At the rev-vdW-DF2 level, (CH3)3CNH2 adsorbed on NH-precovered Mo(110) with 10.7 NH per nm² (simulation cell of 1.12 nm² in the surface plane) shows an adsorbate net charge from Bader charge analysis of 0.02 e, a work-function difference between the surface with and without the adsorbate of -0.40 eV and an upper end of the adsorbate's harmonic vibrational spectrum of 3335 1/cm.
At the TASK on r²SCAN+rVV10 geometries level, a short-circuited TaN(111)/Hf0.5Zr0.5O2(001)/TaN(111) capacitor with a polar Pca2_1 film and Ta-terminated electrodes (8-cation-layer single-domain film, chemically ordered alloy, rock-salt TaN electrodes strained to match it, abrupt interfaces, polarization relative to cubic fluorite, N-enriched top interface (1/2 atom added per outermost cation), polarized toward the top electrode) (remark: the same calculation in HSE06 missed its lab check; an electrode reconstructed; the film became distorted at an interface) shows an electron Schottky barrier height with polarization pointing away from the interface of 1.34 eV, an electron injection barrier at the electrode to which the polarization points of 1.32 eV, a hole barrier height for polarization directed away from the interface of 3.98 eV and a hole SBH at the interface on the head side of the polarization vector of 4.00 eV.